DFT results

Calculations on SrZnO2 [#63] with r2SCAN meta-GGA (remark: without LO-TO splitting) yield a highest zone-center phonon frequency of 657 cm⁻¹.
With r²SCAN, of the electrons alone, at long wavelengths, we obtain for Bi4As4O11S [Pc] a refractive index of 2.327 and a birefringence of 0.125.
Calculations on La3InO6 [#36] with r²SCAN with the gap of HSE06, with independent particles yield a film's extinction coefficient k at 193 nm of 0.46 and a film's refractive index n at 193 nm of 2.56.
With Boltzmann equation in PET-MAD, on a structure that the potential relaxed and DFT didn't, we obtain for ZnAl4Sb4Te [R3m] (temperature: 300) a share of the lattice thermal conductivity that is tunnelling between modes at 300 K by the Boltzmann equation in a learned potential of 0.65 %, a share of the heat-carrying phonons' scattering that is by four-phonon collisions at 300 K by the Boltzmann equation in a learned potential of 19.4 %, a free path beyond which half of the heat is carried at 300 K by the Boltzmann equation in a learned potential of 158.9 nm, a lattice thermal conductivity along a at 300 K by the Boltzmann equation in a learned potential of 20.08 W/(m K), a lattice thermal conductivity along b at 300 K by the Boltzmann equation in a learned potential of 20.08 W/(m K) and a lattice thermal conductivity along c at 300 K by the Boltzmann equation in a learned potential of 15.81 W/(m K).
With HSE06+D3, we obtain for RhB [#216] a net magnetic moment of 0.0 μB per atom.
With r²SCAN+rVV10, we obtain for Nb6SnAs [#210] a volume of 18 Å³ per atom.
With HSE06 hybrid DFT, we obtain for CuAuAl2Te4 [#121] a computed least direct gap of 1.27 eV, a density of 5.96 g/cm³ and an energy above competing phases of 29 meV/atom.
With r²SCAN+rVV10, we obtain for a (010) slab of Li3InSn2 [#63] a work function of 3.1 eV.